Computed values

Calculations on a Ge–Si defect pair (Ge_Si–Si_i) in diamond cubic elemental silicon [Fd-3m] (charge -1, spin 1/2, about Cs symmetry, nucleus: Si with 4 Si at 2.34 to 2.36 Å, 5.05 Å from the atom with the most spin, mean of 2 alike) with HSE06 hybrid DFT (remark: probably depends on the cell's size; sensitive to the k-mesh) yield a ∫(ρ↑ − ρ↓) dV over the atom's Voronoi cell of 0.009 electrons, a s contribution to the site's PAW-sphere spin magnetisation of 0.004 electrons and a net p-electron spin within the atom's projector augmented-wave sphere of 0.001 electrons.